{"formula": "the gas-phase dissociative electron attachment e⁻ + Zr(NH2)2(NMe2)2 → Zr(NH2)2(NMe2)⁻ + NMe2", "xc": "r²SCAN-D4//ωB97X-D3(BJ)", "remark": "not checked against measurements", "thermodynamic threshold (T = 0 K) [eV]": 3.45}
{"formula": "PO₂⁺ + I + 2e⁻ channel in electron ionization of gaseous PO₂I", "xc": "CCSD(T)//ωB97X-D3(BJ)", "remark": "not checked against measurements", "thermodynamic threshold (T = 0 K) [eV]": 12.83}
{"formula": "the gas-phase ion-pair formation e⁻ + CoCp(CO)2 → CoCp(CO)⁻ + CO⁺ + e⁻", "xc": "CCSD(T)//ωB97X-D3(BJ)", "remark": "not checked against measurements; some of this molecule's thresholds have a large triples correction", "thermodynamic threshold (T = 0 K) [eV]": 14.83}
{"formula": "SiH₃⁻ formation from SiH(SiH₃)₂ by gas-phase DEA with loss of neutral SiH₃SiH", "xc": "ωB97M-V//ωB97X-D3(BJ)", "remark": "not checked against measurements", "thermodynamic threshold (T = 0 K) [eV]": 1.01}
{"formula": "gas-phase dissociative electron attachment e⁻ + SbH2(tBu) → SbH2⁻ + tBu", "xc": "ωB97M-V//ωB97X-D3(BJ)", "remark": "not checked against measurements", "thermodynamic threshold (T = 0 K) [eV]": 0.72}
{"formula": "gas-phase dissociative electron attachment e⁻ + TiCpMe3 → TiCpMe2 + CH3⁻", "xc": "r²SCAN-D4//ωB97X-D3(BJ)", "remark": "not checked against measurements", "thermodynamic threshold (T = 0 K) [eV]": 2.51}
{"formula": "SiHSiH⁺ + H + 2e⁻ channel in electron ionization of gaseous Si₂H₃", "case": "parent molecule: disilenyl radical", "xc": "r²SCAN-D4//ωB97X-D3(BJ)", "remark": "not checked against measurements", "thermodynamic threshold (T = 0 K) [eV]": 10.25}
{"formula": "gas-phase ion-pair formation e⁻ + ZrCl3(StBu) → ZrCl3⁻ + StBu⁺ (rearranged) + e⁻", "xc": "B2GP-PLYP-D3(BJ)//ωB97X-D3(BJ)", "remark": "not checked against measurements; a ground state's spin is unsure; spin-contaminated", "thermodynamic threshold (T = 0 K) [eV]": 8.84}